Computed values

(110) facet of CoF2, reaction Co* + 2 F* + Sn(acac)2(g) → Co vacancy + CoF(acac)(g) + SnF(acac)(g) at a top Co atom (originally bonded to 5 F), 1.25 nm² cell by HSE06-D3(BJ)//r2SCAN+rVV10 (remark: r2SCAN+rVV10 missed its lab check on which materials etch) → overall reaction energy per atom removed 3.17 eV
sixfold-coordinated site on GaF3(01-12), reaction Ga* + 3 F* + 3 Sn(acac)2(g) → Ga vacancy + Ga(acac)3(g) + 3 SnF(acac)(g) at a top Ga atom (originally bonded to 6 F), 2.01 nm² cell by RPBE//r2SCAN+rVV10 (remark: r2SCAN+rVV10 missed its lab check on which materials etch) → overall reaction energy per atom removed 0.20 eV
bulk FeCl2 (C2/m), etch reaction FeCl2(s) + CH4(g) → FeCl(CH3)(g) + HCl(g) by rev-vdW-DF2//r2SCAN+rVV10 (remark: only r2SCAN+rVV10 has a lab check's verdict) → overall reaction energy per atom removed 3.84 eV
fluorinated m-HfO2(-111), F areal density 18.3 × 10¹⁴ cm⁻², reaction Hf* + 4 F* + 2 H(Me2amd)(g) → Hf vacancy + HfF2(Me2amd)2(g) + 2 HF(g) (Me2amd = N,N'-dimethylacetamidinate) at a top Hf atom (originally bonded to 6 F; already out on the surface, 6.3 Å from its lattice site), in a rebuilt form of the surface, 1.31 nm² cell by RPBE//r2SCAN+rVV10 (remark: r2SCAN+rVV10 missed its lab check on which materials etch; the surface has many rebuilt forms, and lower ones may exist; the surface is metastable, as it has a lower form) → overall reaction energy per atom removed 2.13 eV
(01-12) facet of InF3, reaction In* + 3 F* + 2 iPrOH(g) → In vacancy + InF(OiPr)2(g) + 2 HF(g) at a top In atom (originally bonded to 6 F), 1.17 nm² cell by ωB97M-V//r2SCAN+rVV10 (remark: r2SCAN+rVV10 missed its lab check on which materials etch) → overall reaction energy per atom removed 5.35 eV
PbF2 (β polymorph), (111) surface, reaction Pb* + 2 F* + 2 HNMe2(g) → Pb vacancy + Pb(NMe2)2(g) + 2 HF(g) at a top Pb atom (originally bonded to 7 F), 1.35 nm² cell by HSE06-D3(BJ)//r2SCAN+rVV10 (remark: r2SCAN+rVV10 missed its lab check on which materials etch; may include a rearrangement of the surface; the vacancy's form may be peculiar to r2SCAN+rVV10) → overall reaction energy per atom removed 4.83 eV
(-111) facet of HfF4, reaction Hf* + 4 F* + 3 C2H6(g) → Hf vacancy + HfF(C2H5)3(g) + 3 HF(g) at a top Hf atom (originally bonded to 6 F), 1.78 nm² cell by RPBE//r2SCAN+rVV10 (remark: r2SCAN+rVV10 missed its lab check on which materials etch) → overall reaction energy per atom removed 8.64 eV
(001) facet of SnF4, reaction Sn* + 4 F* + 3 Htfac(g) → Sn vacancy + SnF(tfac)3(g) + 3 HF(g) (tfac = trifluoroacetylacetonate) at a top Sn atom (originally bonded to 6 F), 1.65 nm² cell by r2SCAN+rVV10 (remark: this method missed its lab check on which materials etch) → overall reaction energy per atom removed 4.12 eV